DFT results

Calculations on FePd₂Ag [#123] with EAM (force field) yield an elastic constant C44 of 62.45 GPa, a highest zone-centre vibration of the computed cell of 240.9 cm⁻¹, a Poisson's ratio (Hill average) of 0.365, a longitudinal speed of sound in a polycrystal of 4.462 km/s, a transverse speed of sound in a polycrystal of 2.057 km/s and an elastic Debye temperature of 282.6 K.

With SevenNet-0 (machine-learned potential), we obtain for MnPtNi₂ [#119] (remark: not the ground state) an elastic constant C44 of 43.14 GPa, a highest zone-centre vibration of the computed cell of 199.8 cm⁻¹, a Poisson's ratio (Hill average) of 0.377, a longitudinal speed of sound in a polycrystal of 3.809 km/s, a transverse speed of sound in a polycrystal of 1.693 km/s and an elastic Debye temperature of 243.8 K.